Computed values

We ran LDA on C3Cl3N3 (C2/c) (at 4 GPa) and found that its electron effective mass is 2.04 electron masses.
When Hf6AlGa (P-6m2) is calculated with SevenNet-0 (machine-learned potential), the shear modulus (Hill average) is 11.06 GPa, the Young's modulus (Hill average) is 32.15 GPa, the Poisson's ratio (Hill average) is 0.453, the longitudinal speed of sound in a polycrystal is 3.293 km/s, the transverse speed of sound in a polycrystal is 0.963 km/s and the elastic Debye temperature is 119.8 K.
We ran PBEsol on Sc3InAl2N6 (Amm2) and found that its volume is 10.6 Å³ per atom.
When MgCu2SiS2TeSe (Cm) (Cm order with 67% unlike pairs) is calculated with PBEsol, the volume is 21.0 Å³ per atom.